GeSn2S3Se3, 2D sheet
functional: DFT (LDA)
electron effective mass: 0.32 m_e

monoclinic ordered InTe0.5Se0.5 [Cm]
functional: PBE+D3(BJ)
remark: doubtful: the gap is so narrow that the bands may be inverted
electron effective mass: 0.06 m_e

trigonal LaScO3 [P3m1], at 8 GPa
functional: DFT-PBEsol
electron effective mass: 1.03 m_e

4H-BaMnO3 [P6_3/mmc]
functional: DFT-PBEsol
remark: not the ground state; doubtful: the gap is so narrow that the bands may be inverted
electron effective mass: 0.62 m_e